{"formula": "diffusion of the Si self-interstitial along the (113) twin boundary in C54 TiSi2", "case": "taking a as the shortest and c as the longest cell axis", "xc": "r²SCAN", "remark": "not checked against measurements; may depend on the cell's width", "E_segr vs the same defect in bulk TiSi2 (<0 = bound) [eV]": -1.97}